DFT results

Sr2Pt2Cd (Immm) | r2SCAN | 400–700 nm absorption cross section per volume of a sphere in water in the small-particle limit: 21 μm²/μm³ | 700–1350 nm absorption cross section per volume of a sphere in water in the small-particle limit: 10 μm²/μm³
CaCo2RhSi2 (Imma) | r2SCAN | 400–700 nm absorption cross section per volume of a sphere in water in the small-particle limit: 18 μm²/μm³ | 700–1350 nm absorption cross section per volume of a sphere in water in the small-particle limit: 6.3 μm²/μm³
La2Pd3AlSi4 (P-4m2) | r2SCAN | 400–700 nm absorption cross section per volume of a sphere in water in the small-particle limit: 16 μm²/μm³ | 700–1350 nm absorption cross section per volume of a sphere in water in the small-particle limit: 7.2 μm²/μm³
RhCuAgZn (F-43m) | r2SCAN | 400–700 nm absorption cross section per volume of a sphere in water in the small-particle limit: 19 μm²/μm³ | 700–1350 nm absorption cross section per volume of a sphere in water in the small-particle limit: 6.1 μm²/μm³
NaTl-type LiGa | r2SCAN | 400–700 nm absorption cross section per volume of a sphere in water in the small-particle limit: 7.9 μm²/μm³ | 700–1350 nm absorption cross section per volume of a sphere in water in the small-particle limit: 2.7 μm²/μm³
SnNbS2 (P-6m2) | r2SCAN | 400–700 nm absorption cross section per volume of a sphere in water in the small-particle limit: 12 μm²/μm³ | 700–1350 nm absorption cross section per volume of a sphere in water in the small-particle limit: 5.3 μm²/μm³
CaIr3Ge2 (P6/mmm) | r2SCAN | 400–700 nm absorption cross section per volume of a sphere in water in the small-particle limit: 22 μm²/μm³ | 700–1350 nm absorption cross section per volume of a sphere in water in the small-particle limit: 3.9 μm²/μm³
Ag2In2Ga (C2/m) | r2SCAN | 400–700 nm absorption cross section per volume of a sphere in water in the small-particle limit: 8.7 μm²/μm³ | 700–1350 nm absorption cross section per volume of a sphere in water in the small-particle limit: 2.2 μm²/μm³